With B2GP-PLYP-D3(BJ)//ωB97X-D3(BJ), we obtain for electron ionization of gaseous Sn(OH)3 with neutral loss of Sn(OH)2 to leave OH⁺ and 2 free electrons (remark: not checked against measurements) a thermochemical threshold E_th(0 K) of 14.63 eV.

Calculations on the gas-phase dissociative ionization e⁻ + Hf(MeCp)Me → HfMe⁺ + MeCp + 2 e⁻ with PBE0-D3(BJ)//ωB97X-D3(BJ) (remark: not checked against measurements) yield a thermochemical threshold E_th(0 K) of 10.65 eV.

Calculations on electron-impact cracking of GeCl2(OH) gas to GeCl(OH)⁺ + Cl + 2e⁻ with ωB97M-V//ωB97X-D3(BJ) (remark: not checked against measurements) yield a thermochemical threshold E_th(0 K) of 11.77 eV.

With B2GP-PLYP-D3(BJ)//ωB97X-D3(BJ), we obtain for electron ionization of gaseous TiO(OH)2 with neutral loss of TiO(OH) to leave OH⁺ and 2 free electrons (remark: not checked against measurements) a thermochemical threshold E_th(0 K) of 18.34 eV.

Calculations on the gas-phase dissociative electron attachment e⁻ + ZnH(SMe) → Zn(SMe)⁻ + H with ωB97M-V//ωB97X-D3(BJ) (remark: not checked against measurements) yield a thermochemical threshold E_th(0 K) of 1.67 eV.

Calculations on the gas-phase dissociative ionization e⁻ + Mo(CO)3 → Mo(CO)2 + CO⁺ + 2 e⁻ with r²SCAN-D4//ωB97X-D3(BJ) (remark: not checked against measurements; a ground state's spin is unsure) yield a thermochemical threshold E_th(0 K) of 16.63 eV.

Calculations on fragmentation of a free Cu(OAc) molecule into Cu⁺ + OAc⁻ by inelastic electron scattering with r²SCAN-D4//ωB97X-D3(BJ) (remark: not checked against measurements) yield a thermochemical threshold E_th(0 K) of 8.55 eV.

With r²SCAN-D4//ωB97X-D3(BJ), we obtain for electron ionization of gaseous SiF2(NH3) with neutral loss of SiF2 to leave NH3⁺ and 2 free electrons (remark: not checked against measurements) a thermochemical threshold E_th(0 K) of 10.67 eV.

Calculations on the gas-phase dissociative electron attachment e⁻ + W(NtBu)2(NMe2)2 → W(NtBu)2(NMe2)⁻ + NMe2 with ωB97M-V//ωB97X-D3(BJ) (remark: not checked against measurements) yield a thermochemical threshold E_th(0 K) of 2.35 eV.

Calculations on the gas-phase dissociative ionization e⁻ + CoF → Co⁺ + F + 2 e⁻ with CCSD(T)//ωB97X-D3(BJ) (remark: not checked against measurements; a ground state's spin is unsure) yield a thermochemical threshold E_th(0 K) of 12.22 eV.

Calculations on the gas-phase dissociative ionization e⁻ + GeMe2(NH2)2 → GeMe(NH2)2 + CH3⁺ + 2 e⁻ with PBE0-D3(BJ)//ωB97X-D3(BJ) (remark: not checked against measurements) yield a thermochemical threshold E_th(0 K) of 13.21 eV.

With B2GP-PLYP-D3(BJ)//ωB97X-D3(BJ), we obtain for the gas-phase dissociative electron attachment e⁻ + SiCl2(SMe) → SiCl(SMe) + Cl⁻ (remark: not checked against measurements) a thermochemical threshold E_th(0 K) of -0.68 eV.

With r²SCAN-D4//ωB97X-D3(BJ), we obtain for the gas-phase ion-pair formation e⁻ + GeMe(NH2)2 → Ge(NH2)2⁺ + CH3⁻ + e⁻ (remark: not checked against measurements) a thermochemical threshold E_th(0 K) of 9.64 eV.

With PBE0-D3(BJ)//ωB97X-D3(BJ), we obtain for the Ir⁻ + NH2 channel in DEA to Ir(NH2) in the gas phase (remark: not checked against measurements) a thermochemical threshold E_th(0 K) of 1.63 eV.

Calculations on the gas-phase dissociative electron attachment e⁻ + TiCp(NH2) → TiCp + NH2⁻ with CCSD(T)//ωB97X-D3(BJ) (remark: not checked against measurements; a ground state's spin is unsure) yield a thermochemical threshold E_th(0 K) of 3.62 eV.

With r²SCAN-D4//ωB97X-D3(BJ), we obtain for the gas-phase ion-pair formation e⁻ + HfCl4(NCMe) → HfCl3(NCMe)⁺ + Cl⁻ + e⁻ (NCMe: acetonitrile) (remark: not checked against measurements) a thermochemical threshold E_th(0 K) of 6.96 eV.

Calculations on the dissociative (e,2e) reaction of gas-phase NbI2 leading to neutral NbI and the I⁺ ion with CCSD(T)//ωB97X-D3(BJ) (remark: not checked against measurements; includes a large, rough spin-orbit shift) yield a thermochemical threshold E_th(0 K) of 13.85 eV.

Calculations on the dissociative (e,2e) reaction of gas-phase SOCl leading to neutral SCl and the O⁺ ion with PBE0-D3(BJ)//ωB97X-D3(BJ) (remark: not checked against measurements) yield a thermochemical threshold E_th(0 K) of 18.63 eV.

Calculations on the process e⁻ + GaH(OH) → GaH⁻ + OH (DEA, gas phase) with r²SCAN-D4//ωB97X-D3(BJ) (remark: not checked against measurements) yield a thermochemical threshold E_th(0 K) of 2.79 eV.

Calculations on the gas-phase dissociative ionization e⁻ + BCl2(NMe3) → BCl(NMe3) + Cl⁺ + 2 e⁻ with B2GP-PLYP-D3(BJ)//ωB97X-D3(BJ) (remark: not checked against measurements) yield a thermochemical threshold E_th(0 K) of 17.30 eV.

With CCSD(T)//ωB97X-D3(BJ), we obtain for the Cl⁻ + ZrCl2Br⁺ ion-pair channel of gas-phase ZrCl3Br under electron impact (remark: not checked against measurements) a thermochemical threshold E_th(0 K) of 9.17 eV.

With ωB97M-V//ωB97X-D3(BJ), we obtain for the gas-phase dissociative ionization e⁻ + MoCp(CO)(NO) → Mo(CO)(NO)⁺ + Cp + 2 e⁻ (remark: not checked against measurements; the double hybrid and the other functionals disagree; spin-contaminated) a thermochemical threshold E_th(0 K) of 11.46 eV.

With r²SCAN-D4//ωB97X-D3(BJ), we obtain for the gas-phase dissociative electron attachment e⁻ + BH3 → BH2⁻ + H (remark: not checked against measurements; a ground state's spin is unsure) a thermochemical threshold E_th(0 K) of 3.80 eV.

With B2GP-PLYP-D3(BJ)//ωB97X-D3(BJ), we obtain for the gas-phase dissociative ionization e⁻ + InH(NMe2)2 → In(NMe2)2⁺ + H + 2 e⁻ (remark: not checked against measurements; a ground state's spin is unsure) a thermochemical threshold E_th(0 K) of 9.18 eV.